Simulation summary

An H atom (neighbours Zn at 1.59 Å (which has 3 O), Zn at 1.74 Å (4 O); nearest O at 2.42 and 2.57 Å) at interstitial H (charge -1; as H on metal; nearest metals Zn at 1.6 Å, Zn at 1.7 Å, Ga at 2.5 Å, Ga at 2.8 Å and In at 3.5 Å) in amorphous InGaZnO$_{4}$ (a-InGaZnO$_{4}$) was studied in LAK on r2SCAN geometries (remark: such values missed their lab check, which had only other elements; a learned potential made the glass; usually not the lowest form at this charge; includes a lasting rearrangement of the glass), where its ²H C_Q equals 0.073 MHz and its asymmetry parameter of the nuclear quadrupole interaction equals 0.34.